Simulation summary

MS-B86bl run on Nb3TiC2Sn2 (P3m1) finished: density of states within about 0.4 eV of the Fermi energy = 0.511 states/eV per atom
DFT (PBEsol) run on trigonal Pb5CdS6(10-10) slab (P-3m1, no. 164), 3.6 Å thick film finished: valence band maximum below the vacuum level = 4.5 eV
SevenNet-l3i5 (machine-learned potential) run on hexagonal Zr4ZnGaC2 (P-6m2, no. 187) finished: volume = 17 Å³ per atom
r2SCAN meta-GGA run on HfZr2Pt4Sb4 (Fmm2), Co substituting for Pt, 1 in 12 finished: computed width of the largest electronic gap close to EF = 1.017 eV, computed energy of the lowest unoccupied state relative to the highest occupied state = 0.000 eV
WC run on Ba2PtAl (R3m), (11-20) surface, 4.4 Å film finished: electron work function = 1.7 eV
HSEsol run on trigonal LiTl2GaF6(11-20) slab (P-3m1, no. 164), 5.9 Å thick film (remark: doubtful: it includes the strain energy of another functional's geometry) finished: γ_surf = 0.1 J/m²
DFT (PBEsol) run on triclinic NbVO5 (P-1, no. 2) (remark: doubtful: it relaxed to a cell whose proportions differ from the given one's by over 8%) finished: E_mix (ref. Nb2O5 and V2O5, both C2/m) = 24.04 meV per atom
r2SCAN+SOC run on LaZnAl (P4/nmm), Y substituting for La, 25% Y finished: density of states within about 0.4 eV of the Fermi energy = 0.736 states/eV per atom
DFT (PBEsol) run on FrAgSnCl4F2 (C2) finished: me* = 0.73 m_0
r2SCAN+D3(BJ) run on triclinic Re2SSeTe2 (P-1, no. 2), sheet, 1L (remark: doubtful) finished: me* = 3.04 m_0
DFT (PBEsol) run on tetragonal MgCu2GeSe4 (I-42m, no. 121), neutral missing Cu atom, 32 atoms per supercell, pure elements as reference finished: ΔEf = 0.5 eV
DFT-LDA run on monoclinic Ca4Bi2AsPO12 (Cm, no. 8) finished: computed band-gap energy = 3.3 eV
DFT (PBEsol) run on orthorhombic Y3CuPd3Ga4 (Imm2, no. 44) finished: density of states within about 0.4 eV of the Fermi energy = 0.623 states/eV per atom, E_mix (ref. Y3Pd4Ga4 and Y3Cu4Ga4, both Immm) = 4.179 meV per atom
r2SCAN meta-GGA run on tetragonal potassium niobate (KNbO3) (P4mm, no. 99), Pb atom occupying a K lattice site, 1 in every 8 substituted (remark: doubtful: the k-mesh, or the interpolation on it, may be too coarse) finished: a = 4.003 Å, length of lattice vector c = 4.005 Å, avg. dopant–NN distance (12 neighbors) = 2.804 Å, ΔV_atom/V_atom = -1.117 %
DFT-LDA run on monoclinic In2AlAs3 (C2, no. 5) finished: computed energy of the lowest unoccupied state relative to the highest occupied state = 0.146 eV
r2SCAN meta-GGA run on cubic CrAl12(001) slab (Im-3, no. 204), 7.5 Å thick film (remark: doubtful) finished: degree of spin polarisation around EF = 15.56 %
r2SCAN+SOC run on hexagonal BaPtZn(11-20) slab (P-6m2, no. 187), 13.2 Å thick film finished: electron work function = 2.8 eV
r2SCAN meta-GGA run on HfPtS3Se, P atom occupying a Se lattice site in a sheet, dopant: P, 25% (remark: doubtful) finished: valence band maximum below the vacuum level = 6.5 eV
DFT (PBEsol) run on orthorhombic Sr2CaMgCl8 (Immm, no. 71) finished: me* = 0.54 m_0
r2SCAN meta-GGA run on HfGa2-type TiAl2, neutral missing Ti atom, 24 atoms/cell finished: density of states within about 0.4 eV of the Fermi energy = 0.422 states/eV per atom
HSE06 hybrid DFT run on monoclinic BaAs2P (C2/m, no. 12) finished: computed band-gap energy = 1.0 eV
r2SCAN+SOC run on monoclinic ordered WS1.5Te0.5 (C2/m, no. 12), sheet, 1L finished: hole effective mass (harmonic mean over directions) = 0.387 m_0
OFR2 run on cubic Ti6ZnBi (Pm-3, no. 200), In atom occupying a Bi lattice site, 1 in every 4 substituted finished: density of states within about 0.4 eV of the Fermi energy = 1.368 states/eV per atom
r2SCAN meta-GGA run on monoclinic Au8In3 (C2/m, no. 12), neutral interstitial H atom, 33 atoms/cell finished: largest displacement magnitude among host-lattice atoms = 0.213 Å
EAM (force field) run on Fe4Pt3Cu2 (C2/m) finished: ΘD (elastic) = 244.8 K
HSEsol run on MAX-phase Ti2GaC(10-10) slab, 10.5 Å thick film finished: electron work function = 3.7 eV
r2SCAN meta-GGA run on monoclinic IST (In3SbTe2) (C2/m, no. 12), P atom occupying a Te lattice site, 1 in every 10 substituted finished: density of states within about 0.4 eV of the Fermi energy = 0.265 states/eV per atom
SCAN+rVV10 run on Ga5Al2P5As2 (Cm), neutral P vacancy (site 4 of 5), 28-atom cell, from the pure elements (remark: doubtful: it includes the strain energy of another functional's geometry) finished: ΔEf = 4.1 eV
optB88-vdW run on LaRh6Sn4 (P-6m2), Pt substituting for Rh (12-fold site), 1 in 18 finished: density of states within about 0.4 eV of the Fermi energy = 0.490 states/eV per atom
HSE06 hybrid DFT run on monoclinic SrTaF7(010) slab (P21/m, no. 11), 10.8 Å thick film finished: mean NN distance = 2.009 Å, slab thickness d between the centres of the outermost atoms = 10.76 Å, shortest interatomic contact = 1.854 Å
r2SCAN meta-GGA run on Sr5CaZn4 (P4/mmm), (110) surface, 10.9 Å film finished: mean NN distance = 3.266 Å, slab thickness d between the centres of the outermost atoms = 8.605 Å, shortest interatomic contact = 3.137 Å
r2SCAN+rVV10 run on tetragonal NiCu4(101) slab (I4/mmm, no. 139), 7.4 Å thick film finished: electron work function = 4.7 eV